Computed values

HSE06 run on rhombohedral CuGaSn(10-11) surface (#166), 11.0 Å slab finished: vacuum work function = 4.34 eV
HSE06 run on rhombohedral Pd2CuIn4(10-11) surface (#166), 7.3 Å slab finished: vacuum work function = 4.05 eV
r²SCAN run on Ti2Ni3Si4 (P-3m1), (11-20) surface, 7.6 Å film finished: vacuum work function = 4.47 eV
HSE06 run on monoclinic In3Ga2Sn2(100) surface (#12), 10.2 Å slab finished: vacuum work function = 3.96 eV
LDA run on Ni4ZnAl (C2/m), (100) surface, 7.6 Å film finished: vacuum work function = 4.86 eV
PBEsol run on orthorhombic V3AsN(110) surface (#63), 11.7 Å slab finished: vacuum work function = 3.90 eV
BEEF-vdW run on Ti3W4 (R-3m), (0001) surface, 6.3 Å film finished: vacuum work function = 4.52 eV
PBEsol run on tetragonal LaMnFeSi2(100) surface (#119), 7.9 Å slab finished: vacuum work function = 4.04 eV
PBEsol run on AuCu2Zn, thin film exposing the (100) face, ~8 Å thick, outermost Au replaced by Hg finished: vacuum work function = 4.57 eV
vdW-DF-cx run on LiTaRuSi (F-43m), (110) surface, 6.4 Å film finished: vacuum work function = 3.41 eV
r²SCAN run on cubic NiBi2(110) surface (#205), 6.9 Å slab finished: vacuum work function = 4.10 eV
HSE06 run on orthorhombic CoZnSn(100) surface (#40), 10.3 Å slab finished: vacuum work function = 4.45 eV
LDA run on orthorhombic LaBi2Sb2(001) surface (#63), 9.5 Å slab finished: vacuum work function = 4.19 eV
PBEsol run on rhombohedral TiVC(11-20) surface (#160), 6.0 Å slab finished: vacuum work function = 3.27 eV
PBEsol run on CaPdCuGa (R3m), (11-20) surface, 8.6 Å film finished: vacuum work function = 3.97 eV
r²SCAN run on HfPd3, thin film exposing the (0001) face, ~12 Å thick, outermost Pd replaced by Ni finished: vacuum work function = 4.73 eV
HSE06 run on hexagonal Ti4InGeN2(11-20) surface (#187), 4.5 Å slab finished: vacuum work function = 3.50 eV
OFR2 run on La2AlSi (P21/m), (100) surface, 11.7 Å film finished: vacuum work function = 3.50 eV
BEEF-vdW run on cubic RuCuAl2(110) surface (#225), 6.3 Å slab finished: vacuum work function = 4.90 eV
HSE12s run on Ta2S, two-dimensional structure (remark: doubtful) finished: vacuum work function = 3.66 eV
HSE06 run on cubic Ra2YMoO6(110) surface (#225), 6.0 Å slab finished: vacuum work function = 3.14 eV
PBEsol run on Y3Pt2AgIn3 (P-62m), (10-10) surface, 13.3 Å film finished: vacuum work function = 3.54 eV
r²SCAN run on Ti2RuNiGe2 (Pmn21), (100) surface, 7.6 Å film finished: vacuum work function = 4.47 eV
r²SCAN run on MnCo5Ga6 (Immm), (001) surface, 6.0 Å film (remark: doubtful) finished: vacuum work function = 4.72 eV
r²SCAN run on monoclinic La4Pd2Sn5(110) surface (#12), 8.6 Å slab finished: vacuum work function = 3.82 eV
PBEsol run on Pd2Au2Bi, thin film exposing the (100) face, approximately 14 Å thick, indexed in the ordered unit cell, with Pt on the outermost Au sites (remark: doubtful: the cells may differ in a second way, such as a distortion that only some of them made, so their differences needn't come from the stated change) finished: vacuum work function = 4.58 eV
rVV10 run on monoclinic NbWMoSe6 (#8), two-dimensional structure, 2L finished: vacuum work function = 5.50 eV
r²SCAN+rVV10 run on tetragonal Ni3Sn(100) surface (#139), 3.8 Å slab finished: vacuum work function = 4.71 eV
r²SCAN+SOC run on cubic Sc2Rh6B(111) surface (#225), 18.3 Å slab finished: vacuum work function = 4.54 eV
LDA run on Ce2Ru2Al, thin film exposing the (010) face, ~10 Å thick, outermost Ce replaced by Lu (remark: doubtful: the cells may differ in a second way, such as a distortion that only some of them made, so their differences needn't come from the stated change) finished: vacuum work function = 3.28 eV
r²SCAN run on orthorhombic BaInP(100) surface (#62), 11.4 Å slab finished: vacuum work function = 3.45 eV
optPBE-vdW run on tetragonal Ta3Ge2(100) surface (#127), 13.6 Å slab finished: vacuum work function = 4.57 eV